Computed values

Task: estimate the HSE06 result for O replacing N (O_N) in cubic BN (charge 0, spin 1/2, about Td symmetry, nucleus: B with 4 N at 1.56 to 1.58 Å, 2.49 Å from the atom with the most spin, mean of 12 alike) (remark: this charge is never the stable one; may not be the lowest state of this charge; not fully relaxed; the cell is far too small for this state; in a test radical the isotropic part was over 25% off the all-electron value).
Answer: ¹¹B Fermi contact term A_iso 0.40 MHz and axial part b of the boron-11 hyperfine tensor (where A∥ = a + 2b) 0.34 MHz